Simulation summary

We ran GGA-PBEsol on IrRh5Al8 (space group P2/m, No. 10) ((001) plane strained biaxially by +1.5%, remaining dimensions unchanged) and found that its density of states within about 0.4 eV of the Fermi level is 0.440 states/eV per atom, its energy relative to the unstrained cell is 7.741 meV/atom and its mean in-plane stress, positive in tension is 5.472 GPa.
We ran GGA-PBEsol on CoNiZnO4 (space group Imma) and found that its density of states within about 0.4 eV of the Fermi level is 0.358 states/eV per atom, its spin polarisation near the Fermi level is 64.28 % and its largest spin moment on one atom is 0.795 μB.
When Fe2S3N (space group Pm, No. 6) is calculated with r²SCAN, the density of states within about 0.4 eV of the Fermi level is 0.193 states/eV per atom, the spin polarisation near the Fermi level is -11.35 % and the largest spin moment on one atom is 1.119 μB.
When Sc3TiO2 (space group P63/mmc) (at 6 GPa) is calculated with vdW-DF2, the density of states within about 0.4 eV of the Fermi level is 0.718 states/eV per atom.
We ran HSE06 on Mg3HfTi2Pt6 (space group Cmmm, No. 65) and found that its density of states within about 0.4 eV of the Fermi level is 0.285 states/eV per atom, its spin polarisation near the Fermi level is 15.69 % and its largest spin moment on one atom is 0.706 μB.
We ran r²SCAN on NiVO4 (space group P2/c, No. 13) (external pressure of 4.5 GPa) and found that its density of states within about 0.4 eV of the Fermi level is 0.287 states/eV per atom, its spin polarisation near the Fermi level is 83.65 % and its largest spin moment on one atom is 0.891 μB.
When HfPd (space group Pmma) (on the lattice of TiPd) is calculated with r²SCAN, the density of states within about 0.4 eV of the Fermi level is 0.678 states/eV per atom.
When BaW7O9 (space group P4/mmm, No. 123) (with the lattice vectors of BaNb7O9) is calculated with GGA-PBEsol, the density of states within about 0.4 eV of the Fermi level is 0.587 states/eV per atom.
We ran GGA-PBEsol on Nb3VO8 (space group Pmmm, No. 47) (-2.4% [100] uniaxial strain, lateral dimensions fixed) and found that its density of states within about 0.4 eV of the Fermi level is 0.470 states/eV per atom, its spin polarisation near the Fermi level is 37.85 % and its largest spin moment on one atom is 1.514 μB.
We ran r²SCAN on Zr4TaGe3 (space group I4/mcm, No. 140) and found that its density of states within about 0.4 eV of the Fermi level is 0.599 states/eV per atom.
When Y2Ni6AlTl3 (space group C2/m, No. 12) ((100) plane strained biaxially by +3%, remaining dimensions unchanged) is calculated with r²SCAN, the density of states within about 0.4 eV of the Fermi level is 0.868 states/eV per atom, the energy relative to the unstrained cell is 19.61 meV/atom and the mean in-plane stress, positive in tension is 5.744 GPa.
When Cd2Bi2O7 (space group C2/m) is calculated with GGA-PBEsol, the density of states within about 0.4 eV of the Fermi level is 0.293 states/eV per atom.
We ran r²SCAN on SiTe2 (space group Pa-3) and found that its density of states within about 0.4 eV of the Fermi level is 0.536 states/eV per atom.
When ordered MgTe0.25Se0.25S2.5 (space group P-1, No. 2) (external pressure of 1 GPa) is calculated with SCAN, the density of states within about 0.4 eV of the Fermi level is 0.219 states/eV per atom.
When CoRh6Au (space group P4/mmm, No. 123) is calculated with HSE06 (remark: not the ground state), the density of states within about 0.4 eV of the Fermi level is 0.868 states/eV per atom, the spin polarisation near the Fermi level is -2.34 % and the largest spin moment on one atom is 2.491 μB.
When Ca2LaIn9 (space group I4/mmm, No. 139) (I4/mmm chemical order, 56% hetero-pairs) is calculated with r²SCAN+SOC, the density of states within about 0.4 eV of the Fermi level is 0.477 states/eV per atom.